G0W0 with spin-orbit coupling run on orthorhombic InVO4 finished: calculated band gap = 5.36 eV